Computed values

Within r2SCAN+rVV10, GaEt3 adsorbed on bare Cu2O(111) (coverage 0.81 per nm², intact) (remark: partly dissociated, with a bond stretched by over 18%; at best metastable, as a reacted form is lower in r2SCAN+rVV10) is found to have a shortest bond from adsorbate Ga to surface Cu of 2.62 Å, a shortest bond from adsorbate Ga to surface O of 2.05 Å, a shortest bond from adsorbate C to surface Cu of 1.97 Å and a largest change in Ga-C bond length on adsorption of 0.399 Å.